Calculated properties

Within r2SCAN+rVV10, Mn substituting for Mo in 2H-MoTe2 (P63/mmc) (1 in 8) is found to have a computed HOMO-LUMO gap of 0.000 eV.
Pt3Al (I4/mcm) was studied in OFR2, where its electronic DOS in a window of about ±0.4 eV centered on the Fermi energy equals 0.502 states/eV per atom.
Within PBEsol, a neutral platinum-site vacancy (V_{Pt}) in Sc₄Pt₂AgCu (R-3m) (32-atom cell) is found to have an electronic DOS in a window of about ±0.4 eV centered on the Fermi energy of 0.750 states/eV per atom.
As substituting for P in Y2Pd6P3 (P31m) (1 in 9) was studied in PBEsol, where its energy of substitution equals 0.57 eV.
Sn substituting for Al (site 1 of 4) in CuAl3 (R-3m) (1 in 24) was studied in HSE06, where its electronic DOS in a window of about ±0.4 eV centered on the Fermi energy equals 0.338 states/eV per atom.
a La₂PtAl(11-20) slab (R3m) (13.6 Å film) was studied in LDA, where its electronic DOS in a window of about ±0.2 eV centered on the Fermi energy equals 0.976 states/eV per atom.
Sr₄SnSiO₈ (F222) was studied in MACE-MPA-0 (machine-learned potential), where its G_Hill equals 30.33 GPa, its Young's modulus (Voigt–Reuss–Hill average) equals 80.64 GPa, its highest zone-center phonon frequency of the computed cell equals 833.5 cm⁻¹, its E_mix (ref. Sr₂SiO₄ and Sr₂SnO₄, both Fddd) equals 16.50 meV per atom, its ν (Hill average) equals 0.329 and its longitudinal sound velocity vl (polycrystalline) equals 5.227 km s⁻¹.
RbCdInIBr₅ (P1) was studied in r2SCAN, where its E_form equals -1.33 eV/atom.